First-principles data

Q: What does DFT (r2SCAN) give for Ga2MgRh2Sc in P-3m1, no. 164?
A: The electronic density of states at the Fermi level N(E_F) is 0.25 per eV per atom.

Q: What does r2SCAN+rVV10 give for MgSb2F12 in C2?
A: The mean atoms-in-molecules (AIM) basin volume for Mg is 4.6 Å3, the mean atoms-in-molecules (AIM) basin volume for Sb is 8.2 Å3 and the mean atoms-in-molecules (AIM) basin volume for F is 14.0 Å3.

Q: What does r2SCAN+rVV10 give for KTlAgBr6 in C2?
A: The largest magnetic moment from the spin density integrated over an atomic sphere is 0.31 μ_B.

Q: What does r2SCAN shifted to the HSE06 gap give for B2Li3O6Sc in P21/c, no. 14?
A: The direct absorption onset at α = 1 μm⁻¹ is 6.93 eV, the computed E_onset − E_g is 0.23 eV, the direct absorption onset at α = 10 μm⁻¹ is 7.17 eV, the linear absorption coefficient (direct transitions, 589 nm) is 0.00 per μm and the ideal PCE at 0.5 μm absorber thickness (direct transitions only) is 0.0 %.